Simulation summary

DFT-HSE06 gives the (C$_{Si}$ + O$_{N}$) complex in beta-Si$_3$N$_4$ [P6$_3$/m, #176] (charge 0, spin 1/2, on the N site with 3 Si at a mean 1.73 Å, about Cs symmetry, nucleus: O with 2 Si at 1.64 Å, part of the defect, 2.79 Å from the atom with the most spin) a ¹⁷O principal hyperfine coupling constant (smallest in magnitude) of -0.47 MHz, a ¹⁷O principal hyperfine coupling constant (middle by magnitude) of 0.60 MHz, a ¹⁷O HFC principal value A$_{ii}$ (greatest in magnitude) of 0.61 MHz and a core-polarization contribution to the ¹⁷O isotropic hyperfine coupling constant of 0.02 MHz.
PBEsol on r2SCAN+rVV10 geometries gives a shorted capacitor of wurtzite AlN (0001) between Ir(110) electrodes (8 cation planes thick, fcc Ir strained to fit the film, abrupt single-domain model) (remark: the same calculation in HSE06 missed its lab check) an electron Schottky barrier height with polarization pointing away from the interface of 2.81 eV, an n-type SBH (polarization into the interface) of 2.33 eV, a hole Schottky barrier height with polarization pointing away from the interface of 1.40 eV and an E$_F$ − E$_V$ at the interface that the polarisation points towards of 1.87 eV.
HISS + transition-state theory with a kT/h prefactor predicts that an O vacancy near the interface of amorphous Al2O3 on β-Ga2O3(-201) (1.0 Å into the amorphous Al2O3 from interface 2, total charge +1, reaction: H in the O vacancy → the vacancy + H on a nearby anion) (remark: one path at one site in one model; not checked against measurements) has a log10 k$_f$ (k$_f$ in s⁻¹, ZPE-corrected) at 125 °C of -27.0 and a log10 k$_f$ (k$_f$ in s⁻¹, ZPE-corrected) at 400 °C of -10.5.
rev-vdW-DF2//r2SCAN+rVV10 gives the reaction Ru(chd)(CO)2* + H2 → Ru(chd)(CO)2(H2) (which leaves the surface) on methylated amorphous SiO2 (a model of SiOCH), with 2.8 Si-CH3 and 1.4 OH per nm², carrying the product of Ru(chd)(CO)3 → Ru(chd)(CO)2* + CO (1.45 nm² cell) (remark: not checked against measurements; one patch of a glass that a learned potential made; the slab may have a lower form) an activation barrier relative to the adsorbed state of 0.32 eV, an E$_{TS}$ − E(separated reactants) of 0.23 eV, a reaction energy before product desorption, relative to the separated reactants of -0.34 eV, a ΔE$_{rxn}$ (separated reactants → separated products) of 0.15 eV and a ΔE$_{des}$ (gaseous product) of 0.49 eV.